Q: What does PBEsol give for a (11-20) thin film of PdTe (palladium monotelluride) (about 10 Å thick, with platinum in place of the outermost palladium)?
A: The average nearest-neighbour interatomic distance is 2.685 Å, the thickness between the outermost atoms is 8.406 Å and the substituent–host nearest-neighbor distance in the film is 2.643 Å.

Q: What does r2SCAN give for Cu2AsCl (11-20) (P3m1) (8.3-Å-thick slab)?
A: The average nearest-neighbour interatomic distance is 2.248 Å, the film thickness (nucleus to nucleus) is 8.772 Å and the shortest interatomic distance is 2.170 Å.

Task: estimate the r2SCAN result for the (100) surface of TiNiSi2 (titanium nickel silicide) (P4/nmm) (10.7-Å-thick slab).
Answer: average nearest-neighbour interatomic distance 2.391 Å, film thickness (nucleus to nucleus) 9.230 Å and shortest interatomic distance 2.179 Å

Q: What does r2SCAN give for intermetallic Pt4CuGa (110) (C2/m) (10.8-Å-thick slab)?
A: The average nearest-neighbour interatomic distance is 2.558 Å, the film thickness (nucleus to nucleus) is 9.622 Å and the shortest interatomic distance is 2.502 Å.

Task: estimate the HSE06 result for the (010) surface of Sc2AlNbO7 (scandium aluminum niobium oxide) (Cm) (8.9-Å-thick slab).
Answer: average nearest-neighbour interatomic distance 1.833 Å, film thickness (nucleus to nucleus) 7.858 Å and shortest interatomic distance 1.745 Å

Task: estimate the PBEsol result for the (010) surface of RbLiO (rubidium lithium oxide) (Pnma) (8.7-Å-thick slab).
Answer: average nearest-neighbour interatomic distance 2.105 Å, film thickness (nucleus to nucleus) 7.995 Å and shortest interatomic distance 1.749 Å

Q: What does HSE06 give for the (101) surface of LuAgTe2 (lutetium silver telluride) (P-421m) (7.7-Å-thick slab)?
A: The average nearest-neighbour interatomic distance is 2.819 Å, the film thickness (nucleus to nucleus) is 6.506 Å and the shortest interatomic distance is 2.728 Å.

Task: estimate the r2SCAN result for the (010) surface of MoInO4 (molybdenum indium oxide) (Cmmm) (10.2-Å-thick slab).
Answer: average nearest-neighbour interatomic distance 1.987 Å, film thickness (nucleus to nucleus) 9.141 Å and shortest interatomic distance 1.885 Å

Q: What does r2SCAN give for Nb2CP (11-20) (P63/mmc) (4.9-Å-thick slab)?
A: The average nearest-neighbour interatomic distance is 2.238 Å, the film thickness (nucleus to nucleus) is 3.833 Å and the shortest interatomic distance is 2.134 Å.

Q: What does r2SCAN give for intermetallic RhCo4 (10-11) (R-3m) (8.8-Å-thick slab)?
A: The average nearest-neighbour interatomic distance is 2.434 Å, the film thickness (nucleus to nucleus) is 8.040 Å and the shortest interatomic distance is 2.380 Å.

Q: What does r2SCAN give for intermetallic Mg4RhNi (100) (I422) (6.2-Å-thick slab)?
A: The average nearest-neighbour interatomic distance is 2.569 Å, the film thickness (nucleus to nucleus) is 5.156 Å and the shortest interatomic distance is 2.548 Å.

Q: What does HSE06 give for ordered In2S1.5Se1.5 (100) (C2) (14.7-Å-thick slab)?
A: The average nearest-neighbour interatomic distance is 2.555 Å, the film thickness (nucleus to nucleus) is 13.16 Å and the shortest interatomic distance is 2.476 Å.